Calculated properties

According to DD-RSH-CAM, Mo-site Sb in 2H-MoS2 (P63/mmc) (remark: further charges may be stable) has a (0/-) defect level above the top of the valence band of 0.27 eV and a (0/-) defect level below the bottom of the conduction band of 1.08 eV.
At the DFT (r2SCAN) level, Cu9Au2Ge (P4/mmm) shows an electric field gradient (EFG) Vzz at gold nuclei of 2.28 ×10²¹ V/m², a (Vxx − Vyy)/Vzz at the Au site of 0.00, an Au quadrupolar coupling constant CQ (absolute value) of 30.1 MHz and a highest nuclear quadrupole resonance frequency of gold of 15.1 MHz.
At the r2SCAN+rVV10 level, BaI2(100) (Pnma) covered by NbAs(001) (I41md) shows a shortest distance across the interface of 3.64 Å and a dipole-induced potential shift at the interface of 0.14 eV.
At the r2SCAN + SOC level, Fe2Pt (C2/m) shows an orbital moment of Pt with magnetisation in the [−0.61 0 1] direction of 0.091 μB and an orbital moment of Pt with magnetisation in the [0.65 0 1] direction of 0.096 μB.
According to r2SCAN+rVV10 with HSE06 band edges, BiOBr monolayer on a Nb(110) electrode (remark: this method failed a lab check: a barrier's change between two contacts, against spectra) has a ΦBn of -0.755 eV.
According to r2SCAN with HSE06 band edges, O-site N in CaAl2SiO6 (Cc) (site 4a at 0.4 0.09 0.63, in the growth that favours it most) has a formation energy in the +2 charge state with the Fermi level at the valence band maximum of -0.29 eV.
According to hybrid DFT (HSE06), Cu5O4(PO4)2 (P21/c) has a computed VBM–CBM gap of 1.15 eV.
At the DFT (r2SCAN) level, CoInZrS3 (Cmcm) shows a Néel temperature TN of 50 K and a smallest spin wave velocity of 1.1 km/s.